Computed values

Cs2LiFeCl6 (110) surface (#225), 14.1 Å thick layer / HSE06 (remark: not the ground state) / mean distance to the nearest neighbour: 2.585 Å / distance between the film's outermost nuclei: 14.27 Å / shortest distance between two atoms: 2.255 Å
RhAsTe, (001) slab, thickness ≈ 12 Å, Sb substituted for the outermost As / PBEsol / mean distance to the nearest neighbour: 2.494 Å / height between the outermost atoms: 11.09 Å / distance from a replaced site to the nearest atom of the rest of the film: 2.538 Å